Calculated properties

Within r2SCAN + T-matrix and Boltzmann transport, a Sc substitutional in diamond cubic Si (charge state +1, off-center Sc, free-carrier scattering neglected, defect concentration 1×10²⁰ cm⁻³) (remark: this method missed its lab check on dopants that give free carriers; rough, as its electronic state depends on the k-points; rough, as an atom is too loosely held to be harmonic; sensitive to a small gap between the defect's levels) is found to have a lattice thermal conductivity κ<sub>L</sub> at 300 K in the mass-only approximation for defect scattering of 143 W m-1 K-1 and a κ<sub>L</sub> (300 K, defect IFC perturbation only) of 57.4 W m-1 K-1.

Within HISS, a substitutional F impurity at the O site in HfO<sub>2</sub> in Pca2<sub>1</sub> (O site in a shell of 3 Hf, mean radius 2.10 Å, charge states 0 and -1 with net moments of 1 μB and 0 μB respectively, the 0 state being metastable) (remark: one charge is never the lowest (negative U); such barriers missed their lab check, and real ones can be far lower) is found to have an E<sub>b</sub>,n (classical, CC diagram, q = 0 before capture) of 0.03 eV and a Marcus-theory energy barrier to electron capture, initial charge 0 of 0.04 eV.

A Ga atom (bonded to 5 O at 1.87 to 2.17 Å) in amorphous In-Ga-Zn-O (In:Ga:Zn = 2:3:1) (melt-quench model no. 2, without defects) was studied in LAK on r2SCAN geometries (remark: such values missed their lab check; a learned potential made the glass), where its ⁷¹Ga quadrupolar coupling constant C_Q equals 19.0 MHz.

The etch step (*O)2SiF2 + PF5(g) → (*O)SiF3 + *OPF4 (PF5 breaking the Si-O back bond; once the site has reacted with 1 HF) on α-cristobalite SiO<sub>2</sub>(101) surface with 4.9 single silanols/nm² (1.63 nm² surface cell) was studied in HSE06-D3(BJ)//r2SCAN+rVV10 (remark: r2SCAN+rVV10 missed its lab check on barriers; a barrierless path may exist), where its intrinsic activation barrier (referenced to the adsorbed reactants) equals 1.69 eV, its energy of the transition state with respect to the infinitely separated reactants equals 1.40 eV, its backward barrier equals 0.97 eV and its overall E<sub>a</sub> (max. rise from any state to a later state) equals 1.69 eV.

Within PBEsol + a wind-force scattering model, the jump of one solute Nb atom into a neighboring Ru vacancy in Ru in P6<sub>3</sub>/mmc (jump vector (0.33, 0.67, 0.5) in fractional coordinates, jump length 2.64 Å) (remark: the same calculation in r2SCAN missed its lab check; its sign is often wrong in transition metals) is found to have a wind effective valence times resistivity, K, with the current parallel to the atomic jump (negative sign for a wind force along the electron flow) of 108 μΩ cm.

Within r2SCAN, oxygen vacancy occupied by one hydrogen atom in low-density amorphous InGaZnO<sub>4</sub> (ρ = 5.24 g/cm³) (-1 charge state, H–Ga and H–Zn bond lengths 1.59 and 1.81 Å, shortest H···O distance 2.75 Å) (remark: a learned potential made the glass; this method's wavenumbers just missed their lab check) is found to have a harmonic ν<sub>max</sub> of H of 1799 cm-1 and a net atomic charge of H from Bader analysis of -0.43 e.

A C atom (in C2H6AlO3; bonded to 3 H and Al) of the adsorbed product of the step O-AlMe2* + O3 → O-AlMe(CH2-OOOH)* (earlier: AlMe3 monomer binds at O-H and loses Me as CH4) on hydroxylated α-Al<sub>2</sub>O<sub>3</sub>(0001) (15.3 bridging OH/nm²) (at a coverage of 0.73/nm²) was studied in PBEsol ΔSCF on r2SCAN+rVV10 geometries (remark: not checked against measurements; the product may have lower forms), where its C 1s binding energy shift relative to C bonded to 3 H and Al in gas-phase trimethylaluminum equals -2.00 eV.

The initial uptake of (2,4-dimethylpentadienyl)(ethylcyclopentadienyl)ruthenium after the inhibitor pyridine (100 Pa; a layer with a one-molecule gap in each cell wherever it stays) on adsorbate-free TiN(100) paired with non-crystalline SiO<sub>2</sub> bearing 4.1 OH per square nanometre (P<sub>prec</sub> = 10 Pa) was studied in transition-state theory on r2SCAN+rVV10 (no better than guessing on published processes) (remark: this method missed its lab check on sticking probabilities; first steps on ideal surfaces, not a film's selectivity; one patch of a glass that a learned potential made; the slab has a lower form; this approach missed its lab check on selectivity; uptake on SiO2 is rough; uptake on TiN(100) may be too low), where its log₁₀ of the uptake selectivity ratio, TiN(100) over SiO<sub>2</sub>, at 250 °C equals -52.0 and its log₁₀ of the uptake selectivity ratio, TiN(100) over SiO<sub>2</sub>, at 350 °C equals -44.6.

Within r2SCAN+rVV10, the etch step CH3F(g) → CH3 (on 1 O) + F (on 1 Zr) (CH3F breaking its C-F bond) on clean m-ZrO<sub>2</sub>(-111) (1.33 nm² surface cell) is found to have a difference in zero-point energy between the transition state and the adsorbed state (TS minus adsorbed) of -0.04 eV, a ΔZPE‡ (separated reactants → TS) of 0.01 eV, a zero-point energy contribution to the adsorption energy prior to reaction of 0.05 eV and a ZPVE correction to ΔE<sub>rxn</sub> (product relative to separated reactants) of 0.04 eV.

A Zn atom (bonded to 4 O; 3.70 Å from the defect) at interstitial H (charge +1; as a hydroxyl; nearest metals Zn at 2.4 Å, Zn at 2.4 Å, In at 2.6 Å, Zn at 2.8 Å and Zn at 2.9 Å) in amorphous In-Ga-Zn oxide (In:Ga:Zn = 3:1:1) was studied in r2SCAN (remark: not checked against measurements; a learned potential made the glass; without the cell's charged background, about 0.2 eV higher per unit of positive charge; with the core hole its sign may differ), where its initial-state contribution to the Zn 1s binding energy shift from the average over Zn atoms in the defect-free film equals 0.06 eV and its ΔE<sub>B</sub>(Zn 1s, initial state) with respect to the same site in the defect-free cell equals 0.09 eV.

the reaction CH2* → CH* + H* on Co(0001) was studied in RPBE//rev-vdW-DF2 (remark: not checked against measurements), where its reaction energy for separately adsorbed reactants and products equals -0.31 eV.

Within r2SCAN, RuAl (CsCl prototype), Σ3 (112)[1-10] symmetric tilt grain boundary, Ti on Al site (replacing Al at the most compressed boundary site, coverage of one solute atom per 0.87 nm²) (remark: not checked against measurements; the host has moments that may be an artifact) is found to have an energy change on moving the solute from a substitutional site in bulk RuAl to the segregation site of 0.03 eV.

The reaction SiH3* → SiH2* + H* (further dissociation; following SiH4 → SiH3* + H*; the grafted Si is bonded to three W of the surface) on bare W(110) facet (1.13 nm² surface cell) was studied in RPBE//r2SCAN+rVV10 (remark: not checked against measurements), where its Δ<sub>r</sub>E equals -0.36 eV.

Within ωB97X-D3(BJ), gaseous Pt(MeCp)Me3⁺ (doublet, cation of: trimethyl(methylcyclopentadienyl)platinum) is found to have a shortest distance from the central platinum atom to a ligand carbon atom of 2.036 Å, a largest Pt–C separation between centre and ligand of 2.382 Å, a smallest C–Pt–C bond angle of 83 °, a maximum bond angle θ(C-Pt-C) of 91 °, a smallest C-Pt-MeCp angle of 118 degrees and a largest C-Pt-MeCp angle of 132 degrees.

The reaction SiH2Cl2(g) → SiH2Cl* + Cl* (dissociative adsorption) at the two atoms of one dimer (bare Si and bare Si) on otherwise hydrogen-terminated silicon (001)-(2×1) with one gallium atom just below the adsorption site (2.36 nm² surface cell) was studied in r2SCAN+rVV10, where its transition-state interatomic distance of the Si–Si bond made in the reaction equals 2.72 Å, its transition-state interatomic distance of the Cl–Si bond made in the reaction equals 2.26 Å, its transition-state interatomic distance of the Si–Cl bond broken in the reaction equals 2.32 Å and its lower bound on ν‡ (imaginary mode, absolute value) equals 151 cm-1.

Within r2SCAN, the Al-Mn pair (Al on Cu's site and Mn on Cu's site) in Cu in Fm-3m (108-site supercell, pair separation 2.65 Å, lattice-site separation 2.53 Å, 4 common host neighbors) (remark: this method missed its lab check on indium's pairs in Cu and Ag) is found to have a binding energy (positive for attraction) of -0.088 eV.

Within ωB97M-V//ωB97X-D3(BJ), the gas-phase dissociation GaMe2(OtBu)⁻ → GaMe(OtBu) + CH3⁻ (remark: not checked against measurements; the ion is at best metastable) is found to have a dissociation energy at 0 K of 3.11 eV.

the aqueous conversion of [RuF(OH)4(H2O)]⁻ (octahedral, triplet) to [RuF(OH)4]⁻ (trigonal bipyramidal, singlet) (H₂O(l) used to balance the equation) was studied in r2SCAN-D4/SMD//B3LYP-D4 with no outer waters (remark: not checked against measurements), where its standard-state Gibbs free energy change (25 °C) equals 33.9 kJ/mol.

Within DD-PBE0 on HSE06 geometries, H at an interstitial site paired with a Si vacancy in 3C-CSi (3C polytype, charge 0, spin 3/2, about C3v symmetry, nucleus: Si with 4 C at 1.85 to 1.90 Å, 1.85 Å from the atom with the most spin, mean of 3 alike) (remark: a state with opposed spins is lower; not HSE06's ground state) is found to have an integrated spin magnetization in the atom's Voronoi volume of 0.011 electrons.

Within B3LYP-D4/C-PCM, the first transition state in the aqueous cleavage of the Ti-N bond of Ti(OOH)(OH)2-NHTi(OH)3 (a cluster model of titanium nitride in peroxide) by HF with H3O⁺ (3 further explicit waters, etchant at 1 mol/L, its parts already together, a path on which the metal first binds the new group; at this point: Ti-F forms and H transfer) is found to have an interatomic distance r(Ti-N) for the bond to the departing group of 2.114 Å, an unsigned wavenumber of the imaginary mode of 125 cm-1, a length of the forming Ti–F bond of 2.499 Å and an angle of the bond being formed to the leaving-group bond of 77 °.

Within RPBE on rescaled rev-vdW-DF2 geometries, a single tin atom substituted into the rhodium lattice 1.2 Å beneath the (110) face (remark: the same calculation in rev-vdW-DF2 missed its lab check on pure metals) is found to have a ΔE<sub>sub</sub> for host + α-Sn(s) → Sn-substituted host + Rh(s) of -1.10 eV.

the Be + Kr system (two neutral atoms in free space) (pair energy minus the sum of the isolated-atom energies, lowest state found) was studied in scalar-relativistic MP2 (remark: not checked against measurements), where its E<sub>int</sub> at R = 1.4 Å equals 8.995 eV, its E<sub>int</sub> at R = 1.5 Å equals 6.356 eV, its E<sub>int</sub> at R = 1.6 Å equals 4.610 eV, its E<sub>int</sub> at R = 1.8 Å equals 2.646 eV, its E<sub>int</sub> at R = 2 Å equals 1.673 eV and its E<sub>int</sub> at R = 2.2 Å equals 1.105 eV.

a capacitor at V = 0 (film: wurtzite Al<sub>0.67</sub>Sc<sub>0.33</sub>N (0001), both electrodes: TiC (111) with C termination) (8 cation planes thick, ordered alloy with zigzag chains of the rarer cation, rock-salt TiC strained to fit the film, single domain, at the interface that the polarization points away from) was studied in r2SCAN+rVV10 (remark: not checked against measurements; the electrode is strained by up to 7.1%; an electrode reconstructed; an interface reacted), where its area-normalised count of contacts from film nitrogen to electrode carbon equals 3.6 per nm², its min. contact length (film N to electrode C) equals 1.41 Å, its average N(film)–C(electrode) contact distance equals 1.41 Å, its area-normalised count of contacts from film nitrogen to electrode titanium equals 10.9 per nm², its min. contact length (film N to electrode Ti) equals 1.99 Å and its average N(film)–Ti(electrode) contact distance equals 2.01 Å.

Within ωB97M-V//ωB97X-D3(BJ), gaseous YCl2(NEtMe) (name: dichloro(ethylmethylamido)yttrium) (remark: not checked against measurements) is found to have a vertical ionization potential of 8.44 eV, an adiabatic IP (cation undergoes rearrangement) of 7.70 eV, a vertical first electron affinity of 0.77 eV, an EA_adiab of 0.93 eV and a VDE of the anion of 1.11 eV.

LuGa3 in Pm-3m (averaged over orientations, single crystal with fully diffuse surfaces) was studied in r2SCAN + a Boltzmann size-effect model (remark: not checked against measurements; its bulk resistivity comes from a calculation that missed its lab check), where its electrical resistivity at T = 295 K for a square cross-section interconnect line with 5 nm width equals 30.7 μΩ cm, its electrical resistivity at T = 295 K for a square cross-section interconnect line with 10 nm width equals 21.4 μΩ cm, its electrical resistivity at T = 295 K for a square cross-section interconnect line with 20 nm width equals 16.8 μΩ cm and its electrical resistivity at T = 295 K for a square cross-section interconnect line with 50 nm width equals 14.1 μΩ cm.

Within PBE0-D3(BJ)//ωB97X-D3(BJ), CoBr(CO) → Co(CO) + Br (gas phase) (remark: not checked against measurements) is found to have a BDE(0 K) of 4.20 eV.

One NH3 molecule in amorphous SiC:H dielectric whose H atomic fraction is 42% (represented by Si<sub>40</sub>C<sub>44</sub>H<sub>60</sub>) (at rest in the lowest-energy site of one cell, centered 1.76 Å from the nearest atom of the pristine glass, shortest H–H contact 1.82 Å) was studied in r2SCAN+rVV10 (remark: the glass is a bond-switching model), where its highest harmonic normal-mode frequency of the gas species with the glass network fixed equals 3460 cm-1, its 2nd highest harmonic frequency of the guest (host atoms fixed) equals 3410 cm-1, its ω<sub>harm</sub> of the guest (3rd highest mode, fixed host) equals 3310 cm-1, its harmonic wavenumber ν̃ of the 4th highest guest mode in a rigid glass matrix equals 1600 cm-1, its harmonic wavenumber ν̃ of the 5th highest guest mode in a rigid glass matrix equals 1590 cm-1 and its harmonic wavenumber ν̃ of the 6th highest guest mode in a rigid glass matrix equals 1310 cm-1.

Within RPBE ΔSCF on r2SCAN+rVV10 geometries, a surface Ta atom (bonded to 5 N, and to 2 C of the adsorbate; 0.6 Å below the adsorbate-free surface's top heavy atom) beside intact adsorbed aniline on clean cubic TaN(100) in a distorted geometry (at a coverage of 0.65/nm²) (remark: its lab check passed, but had no case like this; the thin slab distorts; the surface is metastable, as it has a lower form; the slab is probably too thin, so it may be 0.4 eV off; its calibration, in a metal, may not carry over) is found to have a Ta 4f7/2 core-level binding energy relative to E<sub>F</sub> (calibrated against one experimental peak) of 23.68 eV.

the aqueous conversion of [Co(C2H8N2)2(H2O)2]²⁺ (octahedral, quartet, ligand bound by 4 amine N) to [Co(C2H8N2)2(H2O)]²⁺ (square pyramidal, doublet, ligand bound by 4 amine N) (balanced by liquid water; ligand, in any protonation state: ethylenediamine) was studied in ωB97M-V/SMD//B3LYP-D4 with no outer waters (remark: not checked against measurements), where its standard-state Gibbs free energy change (25 °C) equals 19.4 kJ/mol.

Within r2SCAN+rVV10, the etch step *ReBr + *Br → ReBr2(g) (the Re is an adatom, and takes Br from the terrace) on Re(0001) with 1.0×10¹⁴ cm⁻² Br adsorbed on the terrace (1.05 nm² surface cell) is found to have a Bader charge of the reacting Br at the TS of -0.46 e.

the gas-phase reaction [InMe2(NEt2)]2 → 2 InMe2(NEt2) was studied in a collision-limit estimate on PBE0-D3(BJ) (remark: not checked against measurements), where its upper bound on log10(k∞/s⁻¹) at 200 °C equals -0.9, its upper bound on log10(k∞/s⁻¹) at 300 °C equals 2.7 and its upper bound on log10(k∞/s⁻¹) at 400 °C equals 5.2.

N at an interstitial site in β-Ga<sub>2</sub>O<sub>3</sub> in C2/m (charge 0, at a 3-fold site of O, C1 symmetry, local vibrational mode: the only one, mainly a stretch of O-N) was studied in r2SCAN (remark: its lab check passed, but had no case like this), where its ν<sub>harm</sub>(¹⁵N) − ν<sub>harm</sub>(¹⁴N) for isotopic substitution of the defect N equals -21.6 cm-1 and its Δω<sub>harm</sub> (¹⁶O → ¹⁸O at an O site 1.33 Å from the defect N) equals -33.6 cm-1.